Simulation summary

Within r²SCAN, hexagonal ScAuZn$_{4}$ (P6/mmm, hexagonal) is found to have a ρ × λ (worst axis) of 21.1 ×10⁻¹⁶ Ω m².